First-principles data

| Formula | Symmetry | Functional | Fermi-level DOS projected onto La 5d orbitals (per eV per La atom) | Fermi-level DOS projected onto La 4f orbitals (per eV per La atom) | Fermi-level DOS projected onto Lu 5d orbitals (per eV per Lu atom) | Fermi-level DOS projected onto Lu 4f orbitals (per eV per Lu atom) | Fermi-level DOS projected onto Se 4p orbitals (per eV per Se atom) |
|---|---|---|---|---|---|---|---|
| LuLa₂Se₃ | P3̄m1 | r²SCAN+rVV10 | 0.82 | 0.22 | 0.60 | 0.002 | 0.066 |